Crystal	Space group	Method	Formation enthalpy [eV atom⁻¹]
Ru16AgSi15	Fm-3m	r²SCAN	-0.57